DFT results

DFT (PBEsol) run on K6O2Se [P-31m, no. 162], (11-20)-oriented surface, t_film = 10.3 Å finished: specific surface energy = 0.3 J m⁻²
DFT (r2SCAN) run on Ca7Pd2Au2 [Imm2, no. 44], (010)-oriented surface, t_film = 15.2 Å finished: specific surface energy = 0.7 J m⁻²